Simulation summary

With r²SCAN, we obtain for tetragonal cobalt nickel germanide (CoNi3Ge2) in P4mm, #99 ((001) biaxial strain, ε = +1.6%) a (001) out-of-plane strain of -1.456 %.
Calculations on orthorhombic intermetallic AuPd4NiSn2 in Amm2, #38 with GGA-PBEsol yield a density ρ of 12.21 g/cm³, a mean distance to the closest neighbouring atom of 2.743 Å, a unit cell dimension a of 4.575 Å, a b-axis lattice constant of 5.664 Å, a c of 9.640 Å and an average of the 12 shortest interatomic distances from the Pd site of 2.807 Å.